| compound | system | method | remark | lower limit of log10 of the uptake rate on oxidised Cu over that on SiOCH (150 °C) | upper limit of log10 of the uptake rate on oxidised Cu over that on SiOCH (150 °C) |
|---|---|---|---|---|---|
| model native CuO_x surface (Cu$_{2}$O(100), 5.6 bridge-bonded OH per nm²) relative to a model SiOCH surface (methylated amorphous SiO$_{2}$, 2.8 Si-CH$_{3}$ and 1.4 OH per nm²) | initial uptake of bis(ethylcyclopentadienyl)ruthenium after the inhibitor aniline (100 Pa; a full layer wherever it stays), precursor partial pressure 10 Pa | transition-state theory on r2SCAN+rVV10 (no better than guessing on published processes) | this method missed its lab check on sticking probabilities; first steps on ideal surfaces, not a film's selectivity; one patch of a glass that a learned potential made; the limits are for a further step that takes 1 s or no time; the slab may have a lower form; this approach missed its lab check on selectivity; uptake on SiOCH is rough; uptake on oxidised Cu is rough | -20.0 | -16.1 |